First-principles data

wurtzite magnesium telluride (+2% biaxial strain in the (11-20) plane, other dimensions held) was studied in GGA-PBEsol, where its lowest zone-center optical phonon frequency (negative if imaginary) equals 39.17 cm-1 and its ⟨ε∞⟩ equals 5.569.
Within GGA-PBEsol, Pd2Ca (Fd-3m, No. 227) (on the lattice of CaNi2) is found to have an average DOS within approximately ±0.2 eV of the Fermi level of 0.548 states/eV per atom.
Within MS2, ZnMg5O6 (P2/m, No. 10) (remark: doubtful: it includes the strain energy of another functional's geometry) is found to have a formation energy per atom of -2.64 eV/atom.
Within GGA-PBE, Cd10Cu3Fe (P63/mmc, No. 194) is found to have a mean atomic volume of 19.3 Å³/atom.
Within r²SCAN, TaHfCo4Si4 (Cmmm, No. 65) is found to have an average DOS within approximately ±0.2 eV of the Fermi level of 0.421 states/eV per atom.
Within DFT-LDA, TaW2N3 (P-6m2) (+2% biaxial strain in the (0001) plane) is found to have a mean atomic volume of 10.4 Å³/atom.
PbGeBiAs (R3m, No. 160) (-0.75% biaxial strain in the (10-10) plane) was studied in rev-vdW-DF2, where its average DOS within approximately ±0.2 eV of the Fermi level equals 0.361 states/eV per atom, its average Fermi velocity equals 9.578 10⁵ m/s, its E_strain equals 0.969 meV atom⁻¹ and its avg. in-plane stress (+ = tension) equals -0.725 GPa.
Within GGA-PBEsol, Cr3Si (trichromium silicide) (Fm-3m, No. 225) (+3% biaxial strain in the (110) plane, other dimensions held) (remark: doubtful) is found to have a net spin moment of 0.43 μB per atom.